DFT-HSE06 predicts that VWGeSi3 in No. 38 has a density of states within about 0.4 eV of the Fermi level of 0.271 states/eV per atom.
DFT-PBEsol predicts that a P-for-N substitution (P_N) in CrNbCN in No. 123 (1 in every 8 substituted) has a density of states within about 0.4 eV of the Fermi level of 0.444 states/eV per atom, a net spin moment of the cell of 0.000 μB and a largest spin moment on one atom of 2.164 μB.
DFT-r2SCAN gives a Ge-for-Ga substitution (Ge_Ga) in ScIrGa in No. 62 (1 in every 8 substituted) a density of states within about 0.4 eV of the Fermi level of 0.487 states/eV per atom.
rVV10 predicts that a neutral Se vacancy (site 3 of 3) in Zr2Se3Te in C2/m (36-atom cell) has a density of states within about 0.4 eV of the Fermi level of 0.384 states/eV per atom.